Simulation summary

r²SCAN run on BiCuIO6 [C2/c, #15] finished: absolute local spin moment on Cu including SOC = 0.68 Bohr magnetons
r2SCAN+U run on FeUO4 (iron uranate) [Pca21, #29] finished: absolute local spin moment on Fe including SOC = 3.41 Bohr magnetons
r2SCAN+rVV10 run on Ac2MgNpS6 [P21/c] finished: absolute local spin moment on Np including SOC = 2.74 Bohr magnetons, total spin magnetic moment with spin-orbit coupling = 2.87 μB per formula unit
r2SCAN+U run on Ba2Y2CuPtO8 [Pnma, #62] finished: absolute local spin moment on Cu including SOC = 0.67 Bohr magnetons